Simulation summary

* Nb₂TiTe₆ (C2/m): r2SCAN+rVV10 absolute local spin moment on Nb including SOC 0.48 μ_B, net μ_spin (SOC) 1.37 μB per formula unit
* Ir₆MnTi₅ (Immm): r2SCAN absolute local spin moment on Mn including SOC 3.80 μ_B
* NaPuVBr6 (P-31c): r2SCAN+U+rVV10 absolute local spin moment on Pu including SOC 4.65 μ_B, absolute local spin moment on V including SOC 2.58 μ_B, net μ_spin (SOC) 7.86 μB per formula unit
* AmCrLiF₆ (P2₁/c): r2SCAN+U absolute local spin moment on Cr including SOC 2.78 μ_B, absolute local spin moment on Am including SOC 5.70 μ_B, net μ_spin (SOC) 9.86 μB per formula unit
* NbMo2Te6 (C2/m): r2SCAN+rVV10 absolute local spin moment on Mo including SOC 0.50 μ_B
* EuPtAl2Ge (I4mm): r2SCAN absolute local spin moment on Eu including SOC 6.70 μ_B
* RbGeVI₆ (P312): r2SCAN+U+rVV10 absolute local spin moment on V including SOC 2.07 μ_B, net μ_spin (SOC) 2.02 μB per formula unit
* NiCo(TeO3)2 (C2): r2SCAN+U absolute local spin moment on Ni including SOC 1.69 μ_B, absolute local spin moment on Co including SOC 2.51 μ_B, net μ_spin (SOC) 1.00 μB per formula unit
* In₂TiHf (P4/mmm): r2SCAN absolute local spin moment on Ti including SOC 0.86 μ_B
* PuBr₂Cl₅ (C2/m): r2SCAN+rVV10 absolute local spin moment on Pu including SOC 3.18 μ_B
* Np₃HgCs₂S₈ (R3m): r2SCAN+rVV10 absolute local spin moment on Np including SOC 2.37 μ_B, absolute local spin moment on S including SOC 0.14 μ_B, net μ_spin (SOC) 6.64 μB per formula unit
* CrHgCl₃ (R3̄): r2SCAN+U+rVV10 absolute local spin moment on Cr including SOC 2.77 μ_B, net μ_spin (SOC) 3.02 μB per formula unit
* Am₂CrSbO₇ (Imma): r2SCAN+U absolute local spin moment on Cr including SOC 2.49 μ_B, absolute local spin moment on Am including SOC 5.15 μ_B, net μ_spin (SOC) 8.70 μB per formula unit
* Ra2EuUO6 (P21/c): r2SCAN absolute local spin moment on Eu including SOC 6.18 μ_B, absolute local spin moment on U including SOC 0.52 μ_B, net μ_spin (SOC) 6.92 μB per formula unit
* Li4IrO5 (I4/m): r2SCAN absolute local spin moment on Ir including SOC 0.92 μ_B
* Np2Be4AlSi3 (P-4m2): r2SCAN absolute local spin moment on Np including SOC 3.41 μ_B, net μ_spin (SOC) 7.83 μB per formula unit
* MnZnTeSe (R3m): r2SCAN+rVV10 absolute local spin moment on Mn including SOC 4.28 μ_B
* MnBi₂YO₆ (P1): r2SCAN+U absolute local spin moment on Mn including SOC 3.34 μ_B, net μ_spin (SOC) 4.00 μB per formula unit
* Rb2InWF6 (Fm-3m): r2SCAN+U absolute local spin moment on W including SOC 1.48 μ_B
* Bi₂CdAm (I4/mmm): r2SCAN+rVV10 absolute local spin moment on Am including SOC 6.46 μ_B
* K2NiPt3O6 (R-3m): r2SCAN+U absolute local spin moment on Ni including SOC 1.68 μ_B, absolute local spin moment on Pt including SOC 0.29 μ_B, net μ_spin (SOC) 3.59 μB per formula unit
* U₃CrTl₃S₈ (R3̄m): r2SCAN+rVV10 absolute local spin moment on Cr including SOC 3.08 μ_B, absolute local spin moment on U including SOC 2.11 μ_B, net μ_spin (SOC) 10.62 μB per formula unit
* HfCr₃Cu₂S₈ (Pmna): r2SCAN absolute local spin moment on Cr including SOC 2.72 μ_B, net μ_spin (SOC) 8.11 μB per formula unit
* Ir₂Ce₃B₂N₃ (I4/mmm): r2SCAN absolute local spin moment on Ce including SOC 0.71 μ_B, net μ_spin (SOC) 2.42 μB per formula unit